Relaxed structures from a DFT study of O at the Σ3 (112)[1-10] symmetric tilt grain boundary in bcc Ta

They can include metastable forms and reference structures, such as a clean host or a free molecule. Learned potentials proposed many of the starting structures, and made any amorphous part.

A slab (OTa108, net moment 7.1 μB), relaxed in r2SCAN with the first 12 atoms held:
109
Lattice="9.3474 0 0 4.6737 8.5862 0 0 0 35.62" pbc="T T F"
Ta 3.502 0.194 18.485
Ta 8.176 0.194 18.485
Ta 3.503 3.056 18.485
Ta 8.176 3.056 18.485
Ta 3.503 5.918 18.485
Ta 8.176 5.918 18.485
Ta 1.166 1.617 19.835
Ta 5.839 1.617 19.835
Ta 5.839 4.479 19.835
Ta 10.513 4.479 19.835
Ta 5.839 7.341 19.835
Ta 10.513 7.341 19.835
Ta 1.17 0.149 6.499
Ta 5.844 0.149 6.499
Ta 5.844 3.011 6.499
Ta 10.518 3.01 6.499
Ta 5.844 5.873 6.499
Ta 10.518 5.873 6.499
Ta 3.507 1.324 7.645
Ta 8.181 1.324 7.645
Ta 3.507 4.186 7.645
Ta 8.181 4.186 7.645
Ta 8.181 7.048 7.645
Ta 12.855 7.048 7.645
Ta 5.844 2.191 9.023
Ta 10.518 2.191 9.023
Ta 5.844 5.053 9.023
Ta 10.518 5.053 9.023
Ta 5.844 7.915 9.023
Ta 10.518 7.915 9.023
Ta 3.506 0.296 10.377
Ta 8.179 0.296 10.377
Ta 3.506 3.158 10.377
Ta 8.179 3.158 10.377
Ta 3.506 6.02 10.377
Ta 8.179 6.02 10.377
Ta 1.168 1.265 11.707
Ta 5.841 1.265 11.707
Ta 5.841 4.127 11.707
Ta 10.515 4.127 11.707
Ta 5.841 6.989 11.707
Ta 10.515 6.989 11.707
Ta 3.504 2.214 13.064
Ta 8.178 2.214 13.063
Ta 3.504 5.076 13.064
Ta 8.178 5.076 13.064
Ta 8.178 7.938 13.064
Ta 12.851 7.938 13.064
Ta 1.166 0.296 14.421
Ta 5.839 0.296 14.421
Ta 5.84 3.159 14.421
Ta 10.513 3.159 14.421
Ta 5.84 6.021 14.421
Ta 10.513 6.021 14.421
Ta 3.502 1.266 15.768
Ta 8.175 1.266 15.768
Ta 3.502 4.128 15.768
Ta 8.175 4.127 15.769
Ta 8.175 6.99 15.768
Ta 12.849 6.989 15.768
Ta 5.839 2.213 17.082
Ta 10.512 2.213 17.082
Ta 5.839 5.075 17.082
Ta 10.513 5.075 17.082
Ta 5.839 7.937 17.082
Ta 10.513 7.937 17.082
Ta 3.501 0.755 21.23
Ta 8.174 0.756 21.234
Ta 3.501 3.618 21.234
Ta 8.174 3.615 21.236
Ta 8.175 6.478 21.23
Ta 12.848 6.478 21.234
Ta 5.839 2.673 22.549
Ta 10.507 2.673 22.55
Ta 5.836 8.397 22.545
Ta 10.51 8.397 22.546
Ta 5.841 5.532 22.552
Ta 10.506 5.532 22.552
Ta 3.498 1.704 23.897
Ta 8.172 1.716 23.919
Ta 3.498 4.571 23.909
Ta 8.172 4.574 23.921
Ta 8.172 7.429 23.9
Ta 12.845 7.433 23.902
Ta 1.159 0.74 25.235
Ta 5.837 0.74 25.234
Ta 10.496 3.601 25.25
Ta 5.835 6.468 25.25
Ta 10.508 6.468 25.25
Ta 5.847 3.602 25.251
Ta 3.499 2.642 26.571
Ta 3.499 5.504 26.594
Ta 8.172 5.506 26.646
Ta 12.846 8.336 26.569
Ta 8.172 8.364 26.584
Ta 8.172 2.637 26.675
Ta 1.192 1.758 27.91
Ta 5.805 1.757 27.91
Ta 5.816 4.643 27.978
Ta 10.529 4.643 27.977
Ta 5.792 7.513 27.975
Ta 10.552 7.511 27.975
Ta 3.498 0.661 29.107
Ta 3.498 3.469 29.117
Ta 3.498 6.32 29.148
Ta 8.168 6.458 29.127
Ta 8.17 0.605 29.21
Ta 8.172 3.612 29.26
O 8.164 2.09 30.446

A slab (OTa108, net moment 5.6 μB), relaxed in r2SCAN with the first 12 atoms held:
109
Lattice="9.3474 0 0 4.6737 8.5862 0 0 0 35.62" pbc="T T F"
Ta 3.502 0.194 18.485
Ta 8.176 0.194 18.485
Ta 3.503 3.056 18.485
Ta 8.176 3.056 18.485
Ta 3.503 5.918 18.485
Ta 8.176 5.918 18.485
Ta 1.166 1.617 19.835
Ta 5.839 1.617 19.835
Ta 5.839 4.479 19.835
Ta 10.513 4.479 19.835
Ta 5.839 7.341 19.835
Ta 10.513 7.341 19.835
O 8.179 2.832 6.231
Ta 6.061 2.97 6.384
Ta 10.298 2.966 6.381
Ta 1.256 0.119 6.517
Ta 5.751 0.118 6.514
Ta 5.729 5.816 6.518
Ta 10.625 5.818 6.523
Ta 3.507 4.154 7.551
Ta 12.855 7.013 7.647
Ta 8.18 7.105 7.602
Ta 3.506 1.324 7.665
Ta 8.179 1.263 7.651
Ta 8.182 4.306 7.761
Ta 5.851 2.194 8.983
Ta 10.51 2.194 8.981
Ta 5.816 5.063 9.046
Ta 10.544 5.064 9.048
Ta 5.826 7.917 9.039
Ta 10.534 7.917 9.036
Ta 3.506 3.153 10.344
Ta 3.505 0.299 10.389
Ta 8.179 0.285 10.401
Ta 8.179 3.151 10.38
Ta 3.507 6.014 10.39
Ta 8.179 6.027 10.352
Ta 1.171 1.27 11.703
Ta 5.839 1.269 11.703
Ta 5.839 4.12 11.695
Ta 10.519 4.121 11.696
Ta 5.844 6.992 11.716
Ta 10.514 6.992 11.716
Ta 3.505 2.209 13.06
Ta 8.179 2.217 13.063
Ta 3.505 5.067 13.056
Ta 8.179 5.074 13.055
Ta 8.179 7.936 13.068
Ta 12.852 7.938 13.072
Ta 1.167 0.296 14.419
Ta 5.84 0.296 14.419
Ta 5.84 3.157 14.417
Ta 10.515 3.157 14.418
Ta 5.84 6.019 14.422
Ta 10.514 6.02 14.423
Ta 3.502 1.264 15.77
Ta 8.176 1.265 15.769
Ta 3.502 4.126 15.763
Ta 8.176 4.127 15.764
Ta 8.176 6.987 15.77
Ta 12.85 6.99 15.771
Ta 5.838 2.213 17.083
Ta 10.513 2.213 17.082
Ta 5.839 5.074 17.08
Ta 10.513 5.074 17.08
Ta 5.839 7.937 17.083
Ta 10.513 7.937 17.083
Ta 3.501 0.75 21.233
Ta 8.175 0.75 21.233
Ta 3.501 3.612 21.233
Ta 8.175 3.612 21.233
Ta 8.175 6.474 21.233
Ta 12.848 6.475 21.233
Ta 5.837 2.67 22.549
Ta 10.511 2.67 22.548
Ta 5.837 5.531 22.548
Ta 10.51 5.531 22.548
Ta 5.837 8.393 22.549
Ta 10.51 8.394 22.549
Ta 3.499 1.705 23.908
Ta 8.173 1.705 23.908
Ta 3.499 4.567 23.908
Ta 8.173 4.567 23.908
Ta 8.173 7.429 23.908
Ta 12.847 7.429 23.908
Ta 1.163 0.732 25.241
Ta 5.837 0.732 25.241
Ta 5.837 3.594 25.241
Ta 10.511 3.594 25.241
Ta 5.837 6.456 25.241
Ta 10.51 6.456 25.241
Ta 3.501 2.625 26.601
Ta 8.175 2.625 26.601
Ta 3.501 5.487 26.601
Ta 8.175 5.487 26.601
Ta 8.175 8.35 26.601
Ta 12.849 8.35 26.601
Ta 1.164 1.748 27.965
Ta 5.838 1.748 27.965
Ta 5.838 4.609 27.965
Ta 10.512 4.61 27.965
Ta 5.838 7.472 27.965
Ta 10.511 7.472 27.965
Ta 3.501 0.593 29.123
Ta 8.175 0.593 29.123
Ta 3.502 3.455 29.123
Ta 8.176 3.455 29.123
Ta 3.502 6.317 29.123
Ta 8.175 6.317 29.123

A slab (OTa108, net moment 7.2 μB), relaxed in r2SCAN with the first 12 atoms held:
109
Lattice="9.3474 0 0 4.6737 8.5862 0 0 0 35.62" pbc="T T F"
Ta 3.502 0.194 18.485
Ta 8.176 0.194 18.485
Ta 3.503 3.056 18.485
Ta 8.176 3.056 18.485
Ta 3.503 5.918 18.485
Ta 8.176 5.918 18.485
Ta 1.166 1.617 19.835
Ta 5.839 1.617 19.835
Ta 5.839 4.479 19.835
Ta 10.513 4.479 19.835
Ta 5.839 7.341 19.835
Ta 10.513 7.341 19.835
O 10.511 4.496 5.176
Ta 10.519 3.006 6.409
Ta 10.519 6.016 6.363
Ta 1.171 0.14 6.473
Ta 5.843 0.269 6.489
Ta 5.842 3.059 6.514
Ta 5.843 5.868 6.504
Ta 3.467 1.351 7.636
Ta 8.224 1.351 7.636
Ta 8.163 7.068 7.634
Ta 12.876 7.07 7.634
Ta 3.54 4.186 7.703
Ta 8.149 4.184 7.702
Ta 5.844 2.194 9.04
Ta 10.518 5.055 8.951
Ta 5.845 7.921 9.027
Ta 10.519 7.923 8.978
Ta 10.518 2.169 9.051
Ta 5.845 5.057 9.053
Ta 3.507 0.297 10.368
Ta 8.18 0.297 10.367
Ta 3.504 3.154 10.384
Ta 8.182 3.154 10.383
Ta 3.494 6.017 10.369
Ta 8.193 6.018 10.368
Ta 1.169 1.261 11.711
Ta 5.843 1.257 11.714
Ta 5.843 4.116 11.719
Ta 10.516 4.131 11.696
Ta 5.843 6.985 11.706
Ta 10.517 6.989 11.694
Ta 3.505 2.21 13.068
Ta 8.179 2.21 13.068
Ta 3.503 5.073 13.063
Ta 8.181 5.072 13.064
Ta 8.183 7.931 13.058
Ta 12.849 7.931 13.058
Ta 1.167 0.295 14.42
Ta 5.841 0.292 14.423
Ta 5.841 3.157 14.425
Ta 10.514 3.16 14.421
Ta 5.841 6.021 14.419
Ta 10.514 6.018 14.418
Ta 3.502 1.263 15.77
Ta 8.177 1.263 15.77
Ta 3.501 4.126 15.77
Ta 8.178 4.126 15.77
Ta 8.178 6.988 15.766
Ta 12.849 6.988 15.766
Ta 5.839 2.21 17.082
Ta 10.513 2.211 17.082
Ta 5.839 5.073 17.08
Ta 10.513 5.073 17.084
Ta 5.839 7.935 17.08
Ta 10.513 7.935 17.082
Ta 3.501 0.75 21.233
Ta 8.175 0.75 21.233
Ta 3.501 3.612 21.233
Ta 8.175 3.612 21.233
Ta 8.175 6.474 21.233
Ta 12.848 6.474 21.233
Ta 5.837 2.669 22.548
Ta 10.511 2.668 22.549
Ta 5.837 5.531 22.548
Ta 10.511 5.531 22.548
Ta 5.837 8.393 22.549
Ta 10.511 8.393 22.548
Ta 3.499 1.704 23.908
Ta 8.173 1.704 23.908
Ta 3.499 4.566 23.908
Ta 8.173 4.566 23.908
Ta 8.173 7.428 23.908
Ta 12.847 7.428 23.908
Ta 1.163 0.731 25.241
Ta 5.837 0.731 25.241
Ta 5.837 3.593 25.241
Ta 10.51 3.594 25.241
Ta 5.837 6.455 25.241
Ta 10.511 6.456 25.241
Ta 3.501 2.625 26.601
Ta 8.175 2.625 26.601
Ta 3.501 5.487 26.601
Ta 8.175 5.487 26.601
Ta 8.175 8.349 26.601
Ta 12.849 8.349 26.601
Ta 1.164 1.747 27.966
Ta 5.838 1.747 27.966
Ta 5.838 4.609 27.965
Ta 10.512 4.609 27.965
Ta 5.838 7.471 27.965
Ta 10.512 7.471 27.966
Ta 3.502 0.592 29.123
Ta 8.175 0.592 29.123
Ta 3.502 3.455 29.123
Ta 8.175 3.454 29.123
Ta 3.502 6.317 29.123
Ta 8.175 6.317 29.123
